Al2Ge2O7 in C2/c / DFT-r2SCAN / linear strain along a (%) per 1% increase in volume: 0.59 / percent change in lattice parameter b per 1% change in volume: 0.21 / relative change in cell parameter c (%) for a relative volume change of 1%: 0.23
tetragonal PtCaSi3 in I4mm, tetragonal / DFT-r2SCAN (remark: In frozen waves, with the same functional and other k-points, the mode nearest to the one at 259 cm⁻¹ lies at 270, so that frequency is doubtful) / linear strain along a (%) per 1% increase in volume: 0.39 / relative change in cell parameter c (%) for a relative volume change of 1%: 0.22
orthorhombic NaScB4H16 in Cmcm, orthorhombic / DFT-r2SCAN / linear strain along a (%) per 1% increase in volume: 0.19 / percent change in lattice parameter b per 1% change in volume: 0.35 / relative change in cell parameter c (%) for a relative volume change of 1%: 0.46
olivine-type Ca2GeO4 / DFT-r2SCAN / linear strain along a (%) per 1% increase in volume: 0.46 / percent change in lattice parameter b per 1% change in volume: 0.32 / relative change in cell parameter c (%) for a relative volume change of 1%: 0.21
orthorhombic Bi6Ca4O13 in Amm2, orthorhombic / DFT-r2SCAN / linear strain along a (%) per 1% increase in volume: 0.23 / percent change in lattice parameter b per 1% change in volume: 0.52 / relative change in cell parameter c (%) for a relative volume change of 1%: 0.25
gillespite II (FeBaSi4O10) / r2SCAN+U / linear strain along a (%) per 1% increase in volume: 0.37 / percent change in lattice parameter b per 1% change in volume: 0.16 / relative change in cell parameter c (%) for a relative volume change of 1%: 0.47
Ba6Zn7F26 in C2/m / DFT-r2SCAN / linear strain along a (%) per 1% increase in volume: 0.40 / percent change in lattice parameter b per 1% change in volume: 0.22 / relative change in cell parameter c (%) for a relative volume change of 1%: 0.28
Bi3SbTe6 in R-3m / r2SCAN+rVV10 / linear strain along a (%) per 1% increase in volume: 0.17 / relative change in cell parameter c (%) for a relative volume change of 1%: 0.65
orthorhombic Li2Si3O7 in Pbcm, orthorhombic / DFT-r2SCAN / linear strain along a (%) per 1% increase in volume: 0.40 / percent change in lattice parameter b per 1% change in volume: 0.38 / relative change in cell parameter c (%) for a relative volume change of 1%: 0.22
antiperovskite Pt3SrP / DFT-r2SCAN (remark: In frozen waves, with the same functional and other k-points, the mode nearest to the one at 10 cm⁻¹ lies at 11i, so that frequency is doubtful) / linear strain along a (%) per 1% increase in volume: 0.40 / relative change in cell parameter c (%) for a relative volume change of 1%: 0.20
tetragonal Cu2MgNd2 in P4/mbm, tetragonal / DFT-r2SCAN / linear strain along a (%) per 1% increase in volume: 0.31 / relative change in cell parameter c (%) for a relative volume change of 1%: 0.38
Cu2As in P4/nmm / DFT-r2SCAN / linear strain along a (%) per 1% increase in volume: 0.40 / relative change in cell parameter c (%) for a relative volume change of 1%: 0.19
C40 CrSi2 / DFT-r2SCAN / linear strain along a (%) per 1% increase in volume: 0.35 / relative change in cell parameter c (%) for a relative volume change of 1%: 0.30
rhombohedral As3Se4 in R-3m, rhombohedral / r2SCAN+rVV10 (remark: In frozen waves, with the same functional and other k-points, the mode nearest to the one at 92i cm⁻¹ lies at 75i, so that frequency is doubtful) / linear strain along a (%) per 1% increase in volume: 0.13 / relative change in cell parameter c (%) for a relative volume change of 1%: 0.73
β-Y2Si2O7 / DFT-r2SCAN / linear strain along a (%) per 1% increase in volume: 0.20 / percent change in lattice parameter b per 1% change in volume: 0.47 / relative change in cell parameter c (%) for a relative volume change of 1%: 0.38
tetragonal SnPbTe2 in P4/mmm, tetragonal / r2SCAN+rVV10 / linear strain along a (%) per 1% increase in volume: 0.33 / relative change in cell parameter c (%) for a relative volume change of 1%: 0.34
rhombohedral TaZr3N4 in R-3m, rhombohedral / DFT-r2SCAN / linear strain along a (%) per 1% increase in volume: 0.33 / relative change in cell parameter c (%) for a relative volume change of 1%: 0.34
hexagonal Nb3SnS6 in P6_3/mcm, hexagonal / DFT-r2SCAN / linear strain along a (%) per 1% increase in volume: 0.24 / relative change in cell parameter c (%) for a relative volume change of 1%: 0.52
tetragonal Mn2BaP2 in I4/mmm, tetragonal / DFT-r2SCAN / linear strain along a (%) per 1% increase in volume: 0.31 / relative change in cell parameter c (%) for a relative volume change of 1%: 0.39
LaNiGa2 in Cmmm / DFT-r2SCAN / linear strain along a (%) per 1% increase in volume: 0.34 / percent change in lattice parameter b per 1% change in volume: 0.27 / relative change in cell parameter c (%) for a relative volume change of 1%: 0.39
orthorhombic LaGe5 in Immm, orthorhombic / DFT-r2SCAN / linear strain along a (%) per 1% increase in volume: 0.31 / percent change in lattice parameter b per 1% change in volume: 0.28 / relative change in cell parameter c (%) for a relative volume change of 1%: 0.41
monoclinic Sn2Cu2Ca in C2/m, monoclinic / DFT-r2SCAN / linear strain along a (%) per 1% increase in volume: 0.36 / percent change in lattice parameter b per 1% change in volume: 0.38 / relative change in cell parameter c (%) for a relative volume change of 1%: 0.24
tetragonal IrAl2O6 in P4_2/mnm, tetragonal / DFT-r2SCAN / linear strain along a (%) per 1% increase in volume: 0.36 / relative change in cell parameter c (%) for a relative volume change of 1%: 0.28
CaGeO3 perovskite in Pnma / DFT-r2SCAN / linear strain along a (%) per 1% increase in volume: 0.36 / percent change in lattice parameter b per 1% change in volume: 0.33 / relative change in cell parameter c (%) for a relative volume change of 1%: 0.31
hexagonal Ru3Ta in P-6m2, hexagonal / DFT-r2SCAN / linear strain along a (%) per 1% increase in volume: 0.35 / relative change in cell parameter c (%) for a relative volume change of 1%: 0.31
Ba3Al2Sn2 in Immm / DFT-r2SCAN / linear strain along a (%) per 1% increase in volume: 0.27 / percent change in lattice parameter b per 1% change in volume: 0.38 / relative change in cell parameter c (%) for a relative volume change of 1%: 0.35
tetragonal TaBa2O4 in I4/mmm, tetragonal / DFT-r2SCAN / linear strain along a (%) per 1% increase in volume: 0.30 / relative change in cell parameter c (%) for a relative volume change of 1%: 0.39
trigonal RuTiBiO6 in P312, trigonal / DFT-r2SCAN / linear strain along a (%) per 1% increase in volume: 0.21 / relative change in cell parameter c (%) for a relative volume change of 1%: 0.59
rhombohedral BaSiF6 in R-3m, rhombohedral / DFT-r2SCAN / linear strain along a (%) per 1% increase in volume: 0.35 / relative change in cell parameter c (%) for a relative volume change of 1%: 0.30
rhombohedral VAg6F12 in R-3, rhombohedral / DFT-r2SCAN / linear strain along a (%) per 1% increase in volume: 0.28 / relative change in cell parameter c (%) for a relative volume change of 1%: 0.44
trigonal Ge3TeSe2 in P3m1, trigonal / r2SCAN+rVV10 / linear strain along a (%) per 1% increase in volume: 0.13 / relative change in cell parameter c (%) for a relative volume change of 1%: 0.75
AgCrS2 in R3m / DFT-r2SCAN / linear strain along a (%) per 1% increase in volume: 0.40 / relative change in cell parameter c (%) for a relative volume change of 1%: 0.20